Computed values

When the (10-10) surface of LaMgPd (P-62m) (ending in La over Pd) is calculated with r2SCAN, the vacuum work function is 2.70 eV.
We ran r2SCAN on a dilute Rh impurity in Al2Ti5C3 MAX phase (remark: it replaces Al; with a chemical potential of -0.78 eV for the replaced atom) and found that its solution enthalpy referenced to the pure solute element is -0.31 eV.
We ran r²SCAN+rVV10 on a (100)-oriented surface of barium yttrium silver selenide BaYAgSe3 (#11) (terminated by Ag over Se) and found that its isotropic surface stress f (tensile positive) is 0.6 N/m.
We ran r2SCAN on a (11-1)-oriented surface of nickel boride Ni4B3 (#15) (terminated by Ni over 2 Ni) and found that its Δz of surface Ni (positive away from the slab center) is -0.09 Å.